DFT results

PtNiCu2Al4 (Pmmm)
functional: GGA-PBEsol
lattice constant a: 3.013 Å
lattice parameter b: 5.840 Å
lattice constant c: 5.904 Å
density ρ: 7.813 g/cm3
⟨dNN⟩: 2.545 Å

t-Te, +1.5% shear deformation between [1-100] and [11-20]
functional: PBE+D3(BJ)
softest optical mode frequency at q = 0 (negative if unstable): 79.99 cm⁻¹